First-principles data

beta-Si3N4, N-on-Si antisite defect, charge +1, atom: N with 4 N at 1.51 to 1.54 Å, part of the defect by r2SCAN -> Bader charge of N (ground state) 0.21 e